{"compound": "C24H12Cl4N4O2S8", "space_group": "P-1", "method": "r2SCAN+rVV10", "daylight through a 10 nm film [%]": 83, "width of hyperbolic range [eV]": 0.62, "mean interband ε2 from 800 to 2500 nm": 0.76}
{"compound": "triclinic Ba2Bi4Sn3", "space_group": "P-1, triclinic", "method": "r2SCAN+rVV10", "mean Bader basin volume (Ba) [Å³]": 30.0, "mean Bader basin volume (Sn) [Å³]": 35.0, "mean Bader basin volume (Bi) [Å³]": 38.3}
{"compound": "tetragonal BaIn2Sn2", "space_group": "I4/mmm, tetragonal", "method": "r²SCAN", "colour CIELAB (L*)": 81, "colour CIELAB (a*)": 0.00, "colour CIELAB (b*)": -2, "colour CIELAB (C*)": 2}
{"compound": "hexagonal SnTaTe2", "space_group": "P6_3/mmc, hexagonal", "method": "r2SCAN+rVV10", "states at Fermi level with spin-orbit coupling [per eV per atom]": 0.39}
{"compound": "monoclinic MoVW4", "space_group": "C2/m, monoclinic", "method": "r²SCAN", "permittivity at 633 nm (ε1)": -1.5, "permittivity at 633 nm (ε2)": 25}
{"compound": "Hf5Ni2Ir", "space_group": "I4/mcm", "method": "r²SCAN", "field gradient Vzz (Ni) [×10²¹ V/m²]": 5.58, "field gradient's asymmetry (Ni)": 0.85, "quadrupole coupling size (Ni) [MHz]": 21.9, "highest NQR line (Ni) [MHz]": 12.2}
{"compound": "monoclinic CsMgSe3U", "space_group": "P2_1/m, monoclinic", "method": "r2SCAN+rVV10", "formation energy [eV per atom]": -1.53}
{"compound": "La4Mg", "space_group": "I4/m", "method": "r²SCAN", "interband ε2 (3 eV)": 8.2, "interband ε2 (5 eV)": 2.9}